Calculated properties

With r²SCAN, we obtain for monoclinic MgCdHgZnO$_{4}$ [#8] an atomic volume of 14.1 Å3/atom.

Calculations on orthorhombic BaSeBr [#71] with PET-OMAD-S+D3(BJ) (machine-learned potential) yield a lowest Γ-point phonon frequency excluding acoustic modes (imaginary reported as negative) of 40.30 cm^-1.